At the HSE06 level, Pd on Al's site in wurtzite AlN in P63mc (charge +2, spin 1/2, about Cs symmetry, nucleus: N with 3 Al at 1.96 Å and 1 Pd at 2.00 Å, 2.0 Å from the atom with the most spin) shows an a_iso(¹⁴N) of 1.10 MHz, a dipolar hyperfine coupling T of ¹⁴N (A∥ = A_iso + 2T) of 2.23 MHz, a quadrupolar coupling constant CQ for nitrogen-14 of 5.50 MHz, a η_EFG of 0.06, a Voronoi spin population of the atom of 0.002 electrons and a p contribution to the site's PAW-sphere spin magnetisation of 0.001 electrons.